Computed values

| Compound | Symmetry | System | Functional | Remark | Highest zone-center phonon frequency [cm-1] |
|---|---|---|---|---|---|
| CaCdH2O2F2 | Pm | - | r²SCAN | without LO-TO splitting | 3607 |
| cubic tungstic oxide | - | +1.2% biaxial strain in the (111) plane | GGA-PBEsol | without LO-TO splitting | 580 |
| strontium monotelluride | P63/mmc | at 6 GPa | HSE06 | without LO-TO splitting | 187 |
| BaCu2SiS4 | I-42m | - | r²SCAN | without LO-TO splitting | 513 |
| seleninyl difluoride | P21/m | at 4 GPa | r2SCAN+D3(BJ) | without LO-TO splitting | 1031 |
| bismuth oxyselenide | I4/mmm | +3% biaxial strain in the (100) plane, other dimensions held | LDA | without LO-TO splitting | 419 |
| Rb2AgRhH6 | P-3m1 | - | r2SCAN+D3(BJ)-ATM | without LO-TO splitting | 1833 |
| Heusler MnCo2Ti | - | - | r²SCAN | doubtful; without LO-TO splitting | 260 |
| In3Al3As2Sb4 | P3m1 | - | PET-MAD-S 1.6 (machine-learned potential) | without LO-TO splitting | 348 |
| TaFeIr2 | I-4m2 | - | PET-OMat-S (machine-learned potential) | not the ground state; without LO-TO splitting | 200 |
| AgBS2 | C2/c | -3% biaxial strain in the (001) plane, other dimensions held | r2SCAN+D3(BJ) | doubtful: it relaxed to a cell whose proportions differ from the given one's by over 8%; without LO-TO splitting | 822 |
| SrZn2Ag3 | P6/mmm | - | GGA-PBEsol | without LO-TO splitting | 200 |